Calculated properties

According to all-electron r2SCAN ΔSCF on r2SCAN+rVV10 geometries, a Sn atom (bonded to 4 Cl) of gaseous tin tetrachloride (SnCl4) (isolated, in vacuum) has a core-level Sn 3d5/2 binding-energy shift (relative to Sn bonded to 4 C in gaseous SnMe4) of 3.70 eV.